DFT results

Task: estimate the rev-vdW-DF2//r²SCAN+rVV10 result for the removal of one surface atom as H2O(g) on initially bare bixbyite In2O3(111), after adsorbing 10.1 HBr per nm² (1.78 nm² cell) (remark: not checked against measurements; a rebuilt layer, which a real surface needn't reach; an upper bound).
Answer: removal energy (at the easiest site found, with any ligands taken from the surface) 1.07 eV

Q: What does r2SCAN give for the point defect Nb$_\text{In}$ in indium monophosphide (InP) (charge q = 0, 2S = 2)?
A: The displacement of Nb from the lattice site is 0.00 Å.

Q: What does r²SCAN-D4//ωB97X-D3(BJ) give for gaseous PdF3 (name: palladium trifluoride) (remark: not checked against measurements; the double hybrid and the other functionals disagree)?
A: The vertical ionization energy is 11.85 eV.

Q: What does LAK on r²SCAN geometries give for an O atom (bonded to 2 Ga and 1 Zn at 1.85 to 2.03 Å) in amorphous In-Ga-Zn oxide (In:Ga:Zn = 1:3:2) (defect-free, quenched sample 7) (remark: such values missed their lab check; a learned potential made the glass; the sign means little, as η is near 1)?
A: The quadrupole coupling C_Q of ¹⁷O is 4.60 MHz.

Q: What does CCSD(T)//PBE0-D3(BJ) give for gaseous WOF4 (N$_2$ bath gas at 100 Pa, reactant at 10 Pa) (remark: not checked against measurements)?
A: The log10 of the equilibrium fraction of formula units that are monomers (100 °C) is 0.0, the log10 of the equilibrium fraction of formula units that are monomers (200 °C) is 0.0, the log10 of the equilibrium fraction of formula units that are monomers (300 °C) is 0.0 and the log10 of the equilibrium fraction of formula units that are monomers (400 °C) is 0.0.

Task: estimate the HSE06 on r²SCAN geometries result for an O atom (bonded to 4 In; 2.61 Å from the defect) at interstitial H (charge -1; as H on metal; nearest metals Zn at 1.8 Å, In at 1.9 Å, Zn at 3.0 Å, Zn at 3.1 Å and In at 3.2 Å) in a-InGaZnO (In:Ga:Zn = 4:2:3) (remark: such values missed their lab check; a learned potential made the glass; usually not the lowest form at this charge).
Answer: quadrupole coupling C_Q of ¹⁷O 3.21 MHz

Task: estimate the r²SCAN+rVV10 result for a short-circuited W(110)/Hf$_{0.5}$Zr$_{0.5}$O$_2$(001)/W(110) capacitor with a polar Pca2_1 film (6 cation planes thick, ordered alloy, bcc W strained to fit the film, abrupt single-domain model, polarization counted from cubic fluorite, at the interface that the polarization points away from) (remark: not checked against measurements).
Answer: areal density of contacts from the film's Hf to the electrode's W 15.1 per nm², shortest length of contacts from the film's Hf to the electrode's W 2.96 Å and mean length of contacts from the film's Hf to the electrode's W 3.52 Å

Task: estimate the r²SCAN with HSE06 band edges result for the point defect As$_\text{i}$ in anatase (titanium(IV) oxide) (remark: a lower state may be missing; a charge may not be stable; an unsure finite-size correction; the host's gap is unsure).
Answer: transition level above valence band (+5/+3) 2.91 eV and transition level below conduction band (+5/+3) 0.72 eV